tetragonal Al2SbAs (space group P-4m2), bismuth incorporated on the aluminum sublattice, chemically ordered alloy
functional: HSE06
distance from the Bi atom to its nearest neighbour, As (charge +2): 2.72 Å
displacement of the Bi atom from the lattice site (charge +2): 0.03 Å
distance from the Bi atom to its nearest neighbour, As (charge +1): 2.80 Å
displacement of the Bi atom from the lattice site (charge +1): 0.10 Å
distance from the Bi atom to its nearest neighbour, As (charge 0): 2.85 Å
displacement of the Bi atom from the lattice site (charge 0): 0.18 Å

alpha-arsenic(III) selenide, bismuth incorporated on the selenium sublattice, 4e site, 2-fold As coordination, ⟨d⟩ = 2.45 Å
functional: HSE06
distance from the Bi atom to its nearest neighbour, As (charge -1): 2.75 Å
displacement of the Bi atom from the lattice site (charge -1): 0.49 Å